First-principles data

Hf3Rh4In (space group No. 166), neutral In vacancy, calculated in a cell of 32 atoms by GGA-PBEsol → density of states within about 0.4 eV of the Fermi level 0.699 states/eV per atom